Task: estimate the r²SCAN result for InCoGaF6 (#5).
Answer: incompressibility 41 GPa

Task: estimate the HSE result for Sr2Zn2GeSn (#187).
Answer: incompressibility 44 GPa

Q: What does PET-OMat-S (machine-learned potential) give for Zr6IrBiSb (P-62m)?
A: The incompressibility is 108 GPa.

Task: estimate the GGA-PBEsol result for Ag2CuAl2 (I4/mmm).
Answer: incompressibility 111 GPa

Task: estimate the GGA-PBEsol result for Co2AuCuSn4 (#164).
Answer: incompressibility 118 GPa

Q: What does GGA-PBEsol give for SrCdO2 (#123)?
A: The incompressibility is 111 GPa.

Task: estimate the rVV10 result for HfV2SnS8 (#10) (on the lattice of TiV2SnS8).
Answer: incompressibility 51 GPa

Q: What does PET-MAD-S 1.6 (machine-learned potential) give for BeCu2SnTe4 (#82)?
A: The incompressibility is 50 GPa.

Task: estimate the PET-OMat-S (machine-learned potential) result for Nb2Co2GeSi (#26).
Answer: incompressibility 202 GPa

Task: estimate the PET-OMat-S (machine-learned potential) result for Li2HPSe4 (#1).
Answer: incompressibility 17 GPa

Task: estimate the GGA-PBEsol result for Zn2P2O7 (zinc pyrophosphate) (#14).
Answer: incompressibility 118 GPa

Task: estimate the PBEsol+D3(BJ) result for Cs2AuAs (#63) (remark: doubtful: it relaxed to a cell whose proportions differ from the given one's by over 8%).
Answer: incompressibility 30 GPa

Task: estimate the EAM (force field) result for Ti2Mo8AlNi (P-1).
Answer: incompressibility 180 GPa

Q: What does GGA-PBEsol give for CrFe2Ru (#139) (remark: doubtful)?
A: The incompressibility is 251 GPa.

Task: estimate the GGA-PBEsol result for TiCoNiCu (#47).
Answer: incompressibility 207 GPa

Task: estimate the GGA-PBEsol result for YRu2Hg3 (#191).
Answer: incompressibility 127 GPa